DFT results

Hf₂NbFe₈Al (R3m) | r2SCAN with spin–orbit coupling | orbital moments (spins along c, Nb): -0.041 μB | orbital moments (spins along c, Al): -0.005 μB | orbital moments (spins along a, Nb): -0.029 μB | orbital moments (spins along a, Al): -0.003 μB
TiAu₃Zn (C2/m) | r2SCAN with spin–orbit coupling | orbital moments (spins along [1 0 0.59], Ti): 0.021 μB | orbital moments (spins along b, Ti): 0.024 μB
LiRuF₆ (R-3) | r2SCAN with spin–orbit coupling | orbital moments (spins along [0.01 0.13 1], Ru): -0.030 μB | orbital moments (spins along [0.01 0.13 1], F): 0.004 μB | orbital moments (spins along [0.37 1 −0.01], Ru): -0.030 μB | orbital moments (spins along [0.37 1 −0.01], F): 0.004 μB
MnPt₉Cu₂ (P4/mmm) | r2SCAN with spin–orbit coupling | orbital moments (spins along c, Mn): 0.027 μB | orbital moments (spins along a, Mn): 0.030 μB
ordered Fe₇Ga₀.₅Al₀.₅ (Cmmm) | r2SCAN with spin–orbit coupling | orbital moments (spins along c, Al): -0.002 μB | orbital moments (spins along a, Al): -0.002 μB
V14FeRu (P4/mmm) | r2SCAN with spin–orbit coupling | orbital moments (spins along c, Fe): 0.027 μB | orbital moments (spins along c, Ru): 0.003 μB | orbital moments (spins along a, Fe): 0.027 μB | orbital moments (spins along a, Ru): 0.003 μB
CoNiRhPt (I-4m2) | r2SCAN with spin–orbit coupling | orbital moments (spins along c, Ni): 0.039 μB | orbital moments (spins along c, Rh): 0.040 μB | orbital moments (spins along c, Pt): 0.113 μB | orbital moments (spins along a, Ni): 0.034 μB
iron oxyfluoride (Pmmn) | r2SCAN with spin–orbit coupling | orbital moments (spins along a, Fe): 0.017 μB | orbital moments (spins along [0 0.70 1], Fe): 0.016 μB
CoRhCuGe (F-43m) | r2SCAN with spin–orbit coupling | orbital moments (spins along [1 −1 1], Ge): -0.003 μB | orbital moments (spins along [110], Ge): 0.001 μB
Y₂Mg₂Fe (I4/mmm) | r2SCAN with spin–orbit coupling | orbital moments (spins along c, Y): -0.006 μB
Nb₂MnCo₉ (P4/mmm) | r2SCAN with spin–orbit coupling | orbital moments (spins along c, Mn): 0.015 μB | orbital moments (spins along a, Mn): 0.017 μB
Fe(H₂PO₄)₃ (R-3c) | r2SCAN with spin–orbit coupling | orbital moments (spins along c, Fe): 0.012 μB | orbital moments (spins along a, Fe): 0.014 μB